[DFT-PBE] rock-salt zirconium nitride(110) surface, film thickness 9.8 Å: D(E) averaged from about 0.2 eV below to about 0.2 eV above EF = 0.370 states/eV per atom
[DFT-PBE] Sn₂AsI(112̄0) surface in R3̄m, No. 166, film thickness 8.5 Å: D(E) averaged from about 0.2 eV below to about 0.2 eV above EF = 0.147 states/eV per atom
[DFT-r2SCAN] TiCoSi(100) surface in Pnma, No. 62, film thickness 12.1 Å: D(E) averaged from about 0.2 eV below to about 0.2 eV above EF = 0.828 states/eV per atom
[DFT-PBEsol] CoPtGeSi in Pmc21: D(E) averaged from about 0.2 eV below to about 0.2 eV above EF = 0.242 states/eV per atom
[rSCAN] 1T-Nb₂CS₂: D(E) averaged from about 0.2 eV below to about 0.2 eV above EF = 0.271 states/eV per atom
[DFT (LDA)] TaNbN(100) surface in P4/nmm, No. 129, film thickness 4.7 Å: D(E) averaged from about 0.2 eV below to about 0.2 eV above EF = 0.808 states/eV per atom
[PBE+D3(BJ)] PtSeTe in P3m1, No. 156, freestanding sheet, layer count 2: D(E) averaged from about 0.2 eV below to about 0.2 eV above EF = 0.224 states/eV per atom
[DFT-PBEsol] AuCuAl₄(100) surface in I422, No. 97, film thickness 6.1 Å: D(E) averaged from about 0.2 eV below to about 0.2 eV above EF = 0.463 states/eV per atom
[r2SCAN+D4] beta-SrSi2 in I41/amd, (110) surface, 14.0 Å film: D(E) averaged from about 0.2 eV below to about 0.2 eV above EF = 0.320 states/eV per atom
[DFT-PBE] TiTaO₄(110) surface in I4₁md, No. 109, film thickness 4.8 Å: D(E) averaged from about 0.2 eV below to about 0.2 eV above EF = 0.455 states/eV per atom, spin polarization ratio near the Fermi energy = 88.94 %, largest local spin magnetic moment μ_spin = 0.530 μB
[vdW-DF-cx] Au (gold), (111)-oriented slab, around 12 angstroms thick, outermost gold swapped out for silver: D(E) averaged from about 0.2 eV below to about 0.2 eV above EF = 0.289 states/eV per atom
[DFT-PBEsol] PtPdGeSi(100) surface in Pmn2₁, No. 31, film thickness 5.4 Å: D(E) averaged from about 0.2 eV below to about 0.2 eV above EF = 0.454 states/eV per atom
[DFT-PBE] NbWMoC₃ in Amm2, No. 38: D(E) averaged from about 0.2 eV below to about 0.2 eV above EF = 0.493 states/eV per atom
[DFT-PBEsol] rock-salt HfN in Fm-3m: D(E) averaged from about 0.2 eV below to about 0.2 eV above EF = 0.302 states/eV per atom, average band velocity magnitude at EF = 10.99 10⁵ m/s
[DFT (LDA)] Si₂CGe(112̄0) surface in R3m, No. 160, film thickness 10.0 Å: D(E) averaged from about 0.2 eV below to about 0.2 eV above EF = 0.319 states/eV per atom
[DFT-PBE] ordered PtSSe₀.₅Te₀.₅(010) surface in Cm, No. 8, film thickness 5.6 Å (remark: doubtful): D(E) averaged from about 0.2 eV below to about 0.2 eV above EF = 0.428 states/eV per atom
[DFT-PBE] LiFeAs (lithium iron arsenide), (100)-oriented slab, around 8 angstroms thick, outermost lithium swapped out for sodium: D(E) averaged from about 0.2 eV below to about 0.2 eV above EF = 0.529 states/eV per atom, spin polarization ratio near the Fermi energy = -24.57 %, largest local spin magnetic moment μ_spin = 1.943 μB
[DFT-r2SCAN] tetragonal tungsten disilicide(001) surface in I4/mmm, No. 139, film thickness 11.8 Å: D(E) averaged from about 0.2 eV below to about 0.2 eV above EF = 0.372 states/eV per atom
[DFT (LDA)] PdIn2, (010) film, about 7 Å thick ({100} on the underlying tetragonal axes), with Sn for the outermost In (remark: doubtful): D(E) averaged from about 0.2 eV below to about 0.2 eV above EF = 0.481 states/eV per atom
[DFT-r2SCAN] FeCoNi2 in Pmmm: D(E) averaged from about 0.2 eV below to about 0.2 eV above EF = 0.622 states/eV per atom, average band velocity magnitude at EF = 4.111 10⁵ m/s, spin polarization ratio near the Fermi energy = -59.71 %, largest local spin magnetic moment μ_spin = 2.933 μB
[SCAN] LuIn₃(111) surface in Pm3̄m, No. 221, film thickness 10.4 Å (remark: doubtful): D(E) averaged from about 0.2 eV below to about 0.2 eV above EF = 0.442 states/eV per atom
[DFT-PBEsol] TiCuSb(112̄0) surface in P6₃/mmc, No. 194, film thickness 9.0 Å: D(E) averaged from about 0.2 eV below to about 0.2 eV above EF = 1.073 states/eV per atom
[DFT-PBE] PdMg₃(111) surface in Pm3̄m, No. 221, film thickness 7.2 Å (remark: doubtful): D(E) averaged from about 0.2 eV below to about 0.2 eV above EF = 0.523 states/eV per atom
[DFT-PBEsol] L10 NiFe(110) surface, film thickness 3.5 Å: D(E) averaged from about 0.2 eV below to about 0.2 eV above EF = 1.039 states/eV per atom, largest local spin magnetic moment μ_spin = 2.814 μB